{"compound": "Mg₂Ir₅GaB₂", "space_group": "P4/mbm, tetragonal", "method": "r²SCAN", "interband contribution to ε2 at 0.5 eV": 36, "interband contribution to ε2 at 0.75 eV": 37, "interband contribution to ε2 at 1 eV": 23, "interband contribution to ε2 at 1.25 eV": 14, "interband contribution to ε2 at 1.5 eV": 12, "interband contribution to ε2 at 2 eV": 15}
{"compound": "TiRu₃Be₈", "space_group": "P3m1, trigonal", "method": "r²SCAN", "interband contribution to ε2 at 0.5 eV": 85, "interband contribution to ε2 at 0.75 eV": 39, "interband contribution to ε2 at 1 eV": 40, "interband contribution to ε2 at 1.25 eV": 27, "interband contribution to ε2 at 1.5 eV": 27, "interband contribution to ε2 at 2 eV": 32}
{"compound": "Sr2Au2In", "space_group": "C2/c", "method": "r²SCAN", "interband contribution to ε2 at 0.5 eV": 75, "interband contribution to ε2 at 0.75 eV": 58, "interband contribution to ε2 at 1 eV": 38, "interband contribution to ε2 at 1.25 eV": 26, "interband contribution to ε2 at 1.5 eV": 21, "interband contribution to ε2 at 2 eV": 10}
{"compound": "Ba₂Pt₄InSn₃", "space_group": "P4̄m2, tetragonal", "method": "r²SCAN", "interband contribution to ε2 at 0.5 eV": 71, "interband contribution to ε2 at 0.75 eV": 44, "interband contribution to ε2 at 1 eV": 35, "interband contribution to ε2 at 1.25 eV": 25, "interband contribution to ε2 at 1.5 eV": 20, "interband contribution to ε2 at 2 eV": 16}